{"formula": "cubic La₂IrPd", "sg": "Fm-3m", "case": "Mn_{Ir}, 1 of 8 replaced", "xc": "PBEsol", "density of electronic states g(E) within roughly 0.4 eV on either side of the Fermi level [states/eV per atom]": 0.714, "spin polarisation near the Fermi level [%]": -10.88, "net spin magnetisation per cell [μB]": 3.246, "highest spin moment of any atom [μB]": 3.816}
{"formula": "monoclinic SnGe₇Se₇Te", "sg": "Pm", "case": "neutral Ge_{Se} (site 2 of 7), 32-atom simulation cell", "xc": "HSE06", "calculated width of the largest electronic gap close to E_F [eV]": 0.395, "calculated electronic gap between occupied and empty levels [eV]": 0.395}